low-density a-InGaZnO$_{4}$ (ρ = 5.53 g/cm³), O atom (bonded to 2 In and 2 Zn; 2.58 Å from the defect) at an O vacancy holding two H (charge 0; as two H on metals; the missing O was bonded to 2 In, 1 Ga and 1 Zn; nearest metals Ga at 1.7 Å, Zn at 2.1 Å, In at 2.5 Å, In at 2.8 Å and Ga at 2.9 Å) by HSE06 on r2SCAN geometries (remark: such values missed their lab check; a learned potential made the glass) => ¹⁷O quadrupolar coupling constant C_Q -1.96 MHz